{"compound": "polar orthorhombic (Pca21) Hf0.5Zr0.5O2 with Se on 6.25% of the anion sites", "system": "stress-free, one quasi-random Hf16Zr16O60Se4 cell, single domain, axis 1 the long one and 3 along the polarization as counted from fluorite", "method": "DFT-PBEsol", "remark": "not checked against measurements", "elastic constant C44 [GPa]": 45, "elastic constant C55 [GPa]": 77, "elastic constant C66 [GPa]": 98}
{"compound": "Zn-doped polar orthorhombic Hf0.5Zr0.5O2 (Pca2₁) with Zn on 3.12% of cation sites and charge-compensating vacancies on 1.56% of O sites", "system": "(111) film at +2% biaxial strain, one quasi-random Zr16Hf15ZnO63 cell, single domain, axis 1 the long one and 3 along the polarization as counted from fluorite", "method": "r2SCAN+rVV10", "remark": "not checked against measurements", "elastic constant C44 [GPa]": 76, "elastic constant C55 [GPa]": 64, "elastic constant C66 [GPa]": 101}
{"compound": "polar orthorhombic (Pca21) HfO2 with S on 3.12% of the anion sites", "system": "stress-free, Hf32O62S2 cell, single domain, axis 1 the long one and 3 along the polarization as counted from fluorite", "method": "DFT-PBEsol", "remark": "not checked against measurements", "elastic constant C44 [GPa]": 80, "elastic constant C55 [GPa]": 91, "elastic constant C66 [GPa]": 130}
{"compound": "Lu-doped polar orthorhombic HfO2 (Pca2₁) with Lu on 6.25% of cation sites and charge-compensating vacancies on 1.56% of O sites", "system": "(001) film at +2% biaxial strain, one quasi-random Hf30Lu2O63 cell, single domain, axis 1 the long one and 3 along the polarization as counted from fluorite", "method": "r2SCAN+rVV10", "remark": "not checked against measurements", "elastic constant C44 [GPa]": 87, "elastic constant C55 [GPa]": 70, "elastic constant C66 [GPa]": 106}
{"compound": "polar orthorhombic ZrO2 (space group Pca2_1) with 6.25% of the cations replaced by Mg and 12.5% by Nb", "system": "stress-free, one quasi-random Zr26Nb4Mg2O64 cell, single domain, axis 1 the long one and 3 along the polarization as counted from fluorite", "method": "hybrid DFT (HSE06)", "remark": "not checked against measurements", "elastic constant C44 [GPa]": 81, "elastic constant C55 [GPa]": 66, "elastic constant C66 [GPa]": 108}
{"compound": "polar orthorhombic Hf0.5Zr0.5O2 (space group Pca2_1) with 9.38% of the cations replaced by Y and 9.38% by V", "system": "stress-free, one quasi-random Hf13Zr13Y3V3O64 cell, single domain, axis 1 the long one and 3 along the polarization as counted from fluorite", "method": "r2SCAN+rVV10", "remark": "not checked against measurements; the polar phase is strongly distorted", "elastic constant C44 [GPa]": 54, "elastic constant C55 [GPa]": 15, "elastic constant C66 [GPa]": 68}
{"compound": "orthorhombic Pca2_1 HfO2 with La and Y on 3.12% and 3.12% of the cation sites and compensating V_O on 1.56% of the O sites", "system": "stress-free, one quasi-random Hf30LaYO63 cell, single domain, axis 1 the long one and 3 along the polarization as counted from fluorite", "method": "DFT (LDA)", "remark": "not checked against measurements", "elastic constant C44 [GPa]": 91, "elastic constant C55 [GPa]": 92, "elastic constant C66 [GPa]": 127}
{"compound": "polar orthorhombic Hf0.5Zr0.5O2 (Pca2₁) with N on 3.12% of anion sites, charge-compensated by vacancies on 1.56% of O sites", "system": "(001) film at -2% biaxial strain, one quasi-random Hf16Zr16O61N2 cell, single domain, axis 1 the long one and 3 along the polarization as counted from fluorite", "method": "DFT (LDA)", "remark": "not checked against measurements", "elastic constant C44 [GPa]": 87, "elastic constant C55 [GPa]": 100, "elastic constant C66 [GPa]": 141}
{"compound": "Pca2₁ ZrO2 with 6.25% Sc on cation sites and 3.12% Cl on anion sites", "system": "stress-free, one quasi-random Zr30Sc2O62Cl2 cell, single domain, axis 1 the long one and 3 along the polarization as counted from fluorite", "method": "DFT (r2SCAN)", "remark": "not checked against measurements", "elastic constant C44 [GPa]": 79, "elastic constant C55 [GPa]": 76, "elastic constant C66 [GPa]": 111}
{"compound": "Pca2₁ Hf0.5Zr0.5O2 with 6.25% Sc on cation sites and 3.12% H on anion sites", "system": "stress-free, one quasi-random Hf15Zr15Sc2O62H2 cell, single domain, axis 1 the long one and 3 along the polarization as counted from fluorite", "method": "DFT-PBEsol", "remark": "not checked against measurements", "elastic constant C44 [GPa]": 82, "elastic constant C55 [GPa]": 85, "elastic constant C66 [GPa]": 120}
{"compound": "Pca2₁ HfO2 with 12.5% V on cation sites and 6.25% N on anion sites", "system": "stress-free, one quasi-random Hf28V4O60N4 cell, single domain, axis 1 the long one and 3 along the polarization as counted from fluorite", "method": "r2SCAN+rVV10", "remark": "not checked against measurements", "elastic constant C44 [GPa]": 83, "elastic constant C55 [GPa]": 49, "elastic constant C66 [GPa]": 96}
{"compound": "polar orthorhombic (Pca21) HfO2 with Se on 6.25% of the anion sites", "system": "stress-free, Hf32O60Se4 cell, single domain, axis 1 the long one and 3 along the polarization as counted from fluorite", "method": "DFT (r2SCAN)", "remark": "not checked against measurements", "elastic constant C44 [GPa]": 71, "elastic constant C55 [GPa]": 83, "elastic constant C66 [GPa]": 104}
{"compound": "polar orthorhombic HfO2 (space group Pca2_1) with 3.12% of the cations replaced by Ca and 6.25% by Ta", "system": "stress-free, one quasi-random Hf29Ta2CaO64 cell, single domain, axis 1 the long one and 3 along the polarization as counted from fluorite", "method": "hybrid DFT (HSE06)", "remark": "not checked against measurements", "elastic constant C44 [GPa]": 97, "elastic constant C55 [GPa]": 89, "elastic constant C66 [GPa]": 132}